Computed values

Crystal, Space group, Case, Functional, Remark, Result
pristine β-Ga₂O₃(010), -, "reaction Ga(SCH3)3* + 3 H* (on O) → Ga vacancy holding 3 H + Ga(SCH3)3(g) at a top Ga atom (originally bonded to 3 O), 1.37 nm² cell", HSE06-D3(BJ)//r2SCAN+rVV10, "not checked against measurements; a state may be metastable; the surface is metastable, as it has a lower form", energy required for desorption of the etch product 4.36 eV
amorphous Ga-Zn mixed oxide with a molar Ga-to-Zn ratio of 5:1, -, "Ga atom (bonded to 4 O; 2.39 Å from the defect) at interstitial H (charge -1; as a hydroxyl; nearest metals Ga at 2.4 Å, Zn at 2.5 Å, Zn at 2.5 Å, Ga at 2.6 Å and Ga at 2.7 Å)", r2SCAN, such values missed their lab check; a learned potential made the glass; metals trap two of the electrons; includes a lasting rearrangement of the glass, gallium-71 quadrupolar coupling C_Q 13.0 MHz; electric field gradient asymmetry parameter 0.74
Sc interstitial in a-La₂O₃, -, "charge +3, mean over cells' lowest sites", r2SCAN, this method missed its lab check; a learned potential made the glass, nearest-neighbour distance from Sc 1.99 Å
amorphous phase of In-Ga-Zn-O with 2:1:2 cation stoichiometry, -, hydroxyl's O at interstitial H (charge -1; with two electrons trapped on metals), r2SCAN, such values missed their lab check; a learned potential made the glass; most sites may ionize in a larger cell; some sites aren't minima in HSE06; most sites include a lasting rearrangement of the glass; most sites are probably less stable than at charge +1, mean magnitude of the ¹⁷O quadrupolar coupling constant C_Q over 30 sites 5.35 MHz; smallest absolute ¹⁷O quadrupole coupling constant C_Q among 30 sites 3.19 MHz; maximum magnitude of the ¹⁷O quadrupolar coupling constant C_Q over 30 sites 7.16 MHz; 1σ dispersion in the magnitude of C_Q (e²qQ/h) for ¹⁷O over 30 sites 1.09 MHz; mean absolute value of C_Q(O-17) over the 3 sites bonded to 2 In 6.24 MHz; mean abs(C_Q) of ¹⁷O bonded to 2 In and 1 Ga (3 sites) 4.37 MHz
wurtzite zinc oxide, "P6₃mc, No. 186", "complex of a S substitutional on O and a Zn monovacancy, charge -2, Cs symmetry, local vibrational mode: the 3rd highest of 4 found about its light atoms, mainly a stretch of Zn-S, in a phonon gap", RPBE at r2SCAN's lattice, "its lab check passed, but had no case like this", ω_harm 334 cm⁻¹
wurtzite AlN, P63mc, "Si on Al's site next to Zn on Al's site, charge +1, spin 1/2, about C1 symmetry, nucleus: N with 3 Al at 1.84 to 1.89 Å and 1 Zn at 1.95 Å, 3.28 Å from the atom with the most spin", r2SCAN on HSE06 geometries, -, ¹⁴N nuclear quadrupole coupling constant 0.99 MHz; integrated spin magnetization in the atom's Voronoi volume 0.065 electrons
SiH₂Cl₂* dissociation into SiH₂Cl* and Cl* on Si-terminated TaSi₂(101̄2) with 6.5 preadsorbed I atoms per nm², -, 1.53 nm² cell, RPBE//rev-vdW-DF2, "the surface itself rearranges; an adsorbed state may be short-lived; it may split as it lands; the layer rearranges into a higher form than its reference, and a lower one may exist; the search may have missed a lower arrangement of the layer; the reactant is unbound in this method, so this means little", "E_TS − E_IS, with the adsorbed reactant as initial state 3.07 eV"
"Ge(111), with one F on each top Ge atom", -, "etch step (*Ge)GeF3 + Br2(g) → *GeBr + GeBrF3(g) (Br2 breaking the last Ge-Ge back bond; once the site has reacted with 2 F2), 1.25 nm² cell", r2SCAN+rVV10, an adsorbed atom starts beneath the surface, bond distance of the new Ge–Br bond in the final state 2.36 Å